Simulation summary

According to r2SCAN+rVV10, Bi2TeS5 (space group Cmcm) has a density of 4.80 g/cm^3, a formation energy with respect to competing phases of 121 meV atom⁻¹ and an energy of cohesion of 3.01 eV/atom. At the r2SCAN+rVV10 level, the barium calcium phosphide Ba2CaP2 (space group Ibam, no. 72) shows a density of 3.78 g/cm^3, a formation energy with respect to competing phases of 23 meV atom⁻¹ and an energy of cohesion of 4.04 eV/atom. At the r2SCAN level, ScZr2Sn (space group Cmcm) shows a density of 6.42 g/cm^3, a formation energy with respect to competing phases of 62 meV atom⁻¹, an energy of cohesion of 5.08 eV/atom and an electronic density of states at the Fermi level N(EF) of 0.84 per eV per atom. According to r2SCAN, Co4Ni intermetallic (space group I4/m, no. 87) has a density of 9.14 g/cm^3, a formation energy with respect to competing phases of 27 meV atom⁻¹, an energy of cohesion of 4.70 eV/atom and an electronic density of states at the Fermi level N(EF) of 0.90 per eV per atom. According to r2SCAN+U, Cu2CoB2O6 (space group P2_1/c, no. 14) has a density of 4.59 g/cm^3 and a formation energy with respect to competing phases of 47 meV atom⁻¹. According to r2SCAN+rVV10, the rubidium samarium sulfide RbSmS2 (space group R-3m, no. 166) has a density of 4.42 g/cm^3 and a formation energy with respect to competing phases of -173 meV atom⁻¹. At the r2SCAN+rVV10 level, the lanthanum indium telluride La4InTe3 (space group I4/mmm, no. 139) shows a density of 6.40 g/cm^3, a formation energy with respect to competing phases of -9 meV atom⁻¹, an energy of cohesion of 4.94 eV/atom and an electronic density of states at the Fermi level N(EF) of 0.37 per eV per atom. According to r2SCAN+rVV10, the calcium cadmium phosphide Ca2CdP2 (space group Cmc2_1, no. 36) has a density of 3.61 g/cm^3, a formation energy with respect to competing phases of -46 meV atom⁻¹ and an energy of cohesion of 3.66 eV/atom. At the r2SCAN level, La4Ni3Ir intermetallic (space group Pmm2, no. 25) shows a density of 8.30 g/cm^3, a formation energy with respect to competing phases of 22 meV atom⁻¹, an energy of cohesion of 5.01 eV/atom and an electronic density of states at the Fermi level N(EF) of 0.71 per eV per atom. According to r2SCAN, Hf3Ru3GeSb2 (space group P-62m, no. 189) has a density of 12.00 g/cm^3, a formation energy with respect to competing phases of 141 meV atom⁻¹, an energy of cohesion of 5.79 eV/atom and an electronic density of states at the Fermi level N(EF) of 0.50 per eV per atom. When ZnIn2Te4 (I-4) is measured, the density is 5.83 g/cm³ (defect chalcopyrite). According to r2SCAN, defect chalcopyrite ZnIn2Te4 has a density of 5.56 g/cm^3, a formation energy with respect to competing phases of -15 meV atom⁻¹ and an energy of cohesion of 2.69 eV/atom. At the r2SCAN level, ordered Ga0.5Al0.5P (space group P-4m2, no. 115) shows a density of 3.23 g/cm^3, a formation energy with respect to competing phases of 4 meV atom⁻¹ and an energy of cohesion of 3.94 eV/atom. According to r2SCAN, W5Mo intermetallic (space group Cmmm, no. 65) has a density of 17.71 g/cm^3, a formation energy with respect to competing phases of 8 meV atom⁻¹, an energy of cohesion of 7.57 eV/atom and an electronic density of states at the Fermi level N(EF) of 0.39 per eV per atom. According to r2SCAN, the copper niobium oxide CuNbO3 (space group C2/m, no. 12) has a density of 4.71 g/cm^3, a formation energy with respect to competing phases of 49 meV atom⁻¹ and an energy of cohesion of 5.90 eV/atom. At the r2SCAN level, α-FeB2O4 shows a density of 4.11 g/cm^3, a formation energy with respect to competing phases of 61 meV atom⁻¹ and an energy of cohesion of 6.20 eV/atom. At the r2SCAN level, IrGe32Si31 (space group P-43m, no. 215) shows a density of 4.12 g/cm^3, a formation energy with respect to competing phases of 59 meV atom⁻¹, an energy of cohesion of 4.28 eV/atom and an electronic density of states at the Fermi level N(EF) of 0.12 per eV per atom. According to r2SCAN+rVV10, Mg8CdZn3Te12 (space group P1) has a density of 4.38 g/cm^3, a formation energy with respect to competing phases of 12 meV atom⁻¹ and an energy of cohesion of 2.97 eV/atom. According to r2SCAN, the sodium gallium telluride NaGaTe2 (space group P1, no. 1) (NM calculation) has a density of 4.37 g/cm^3 and an energy of cohesion of 2.77 eV/atom. At the r2SCAN+rVV10 level, the lithium palladium oxide Li2PdO3 (space group C2/m, no. 12) shows a density of 5.24 g/cm^3 and an energy of cohesion of 4.19 eV/atom. At the r2SCAN level, MgSnO3 (space group Cmcm) shows a density of 5.88 g/cm^3, a formation energy with respect to competing phases of 158 meV atom⁻¹ and an energy of cohesion of 4.84 eV/atom. According to r2SCAN+U, TlFeO3 (space group Pnma) has a density of 8.94 g/cm^3 and a formation energy with respect to competing phases of 30 meV atom⁻¹. At the r2SCAN+rVV10 level, ZnH6C5O4 (space group P2/c, no. 13) shows a density of 2.22 g/cm^3, a formation energy with respect to competing phases of 105 meV atom⁻¹ and an energy of cohesion of 4.81 eV/atom. In the lab, CuAlSe2 (chalcopyrite, I-42d) shows a density of 4.7 g/cm³. According to r2SCAN, CuAu-ordered CuAlSe2 has a density of 4.79 g/cm^3, a formation energy with respect to competing phases of 12 meV atom⁻¹ and an energy of cohesion of 3.88 eV/atom. At the r2SCAN level, Hf3GeN (space group Pm, no. 6) (NM calculation) shows a density of 12.69 g/cm^3, an energy of cohesion of 6.71 eV/atom and an electronic density of states at the Fermi level N(EF) of 0.44 per eV per atom. At the r2SCAN level, the lanthanum copper tin oxide La2CuSnO6 (space group P2_1/m, no. 11) shows a density of 7.07 g/cm^3, a formation energy with respect to competing phases of 19 meV atom⁻¹ and an energy of cohesion of 5.82 eV/atom. According to r2SCAN, Cu2MgSnS4 (space group I-4) has a density of 4.01 g/cm^3, a formation energy with respect to competing phases of 20 meV atom⁻¹ and an energy of cohesion of 3.80 eV/atom. At the r2SCAN level, Ta2W7Si18 (space group P42/mmc) (no spin) shows a density of 9.71 g/cm^3, an energy of cohesion of 6.09 eV/atom and an electronic density of states at the Fermi level N(EF) of 0.214 per eV per atom. According to r2SCAN+rVV10, the gadolinium bismuth bromide GdBiBr6 (space group C2, no. 5) has a density of 4.98 g/cm^3, a formation energy with respect to competing phases of 13 meV atom⁻¹ and an energy of cohesion of 3.42 eV/atom. According to r2SCAN, Ca3Ni2In3 intermetallic (space group C2/m, no. 12) has a density of 5.10 g/cm^3, a formation energy with respect to competing phases of 25 meV atom⁻¹, an energy of cohesion of 3.25 eV/atom and an electronic density of states at the Fermi level N(EF) of 0.45 per eV per atom. As measured, Bi4S3 (R-3m) has a density of 7.97 g/cm³ (ikunolite). At the r2SCAN+rVV10 level, ikunolite (Bi4S3) shows a density of 7.76 g/cm^3, a formation energy with respect to competing phases of 42 meV atom⁻¹, an energy of cohesion of 3.06 eV/atom and an electronic density of states at the Fermi level N(EF) of 0.12 per eV per atom. According to r2SCAN+rVV10, LiTi5Te10 (space group P-1) has a density of 5.91 g/cm^3, a formation energy with respect to competing phases of 1 meV atom⁻¹, an energy of cohesion of 4.07 eV/atom and an electronic density of states at the Fermi level N(EF) of 0.51 per eV per atom. According to r2SCAN, lacunar spinel GaNb4Se8 has a density of 6.17 g/cm^3, a formation energy with respect to competing phases of 10 meV atom⁻¹, an energy of cohesion of 4.72 eV/atom and an electronic density of states at the Fermi level N(EF) of 0.57 per eV per atom.